{"formula": "MnTiO3", "sg": "R3c", "xc": "PBE", "remark": "not the ground state", "net moment [μB per atom]": 1.00}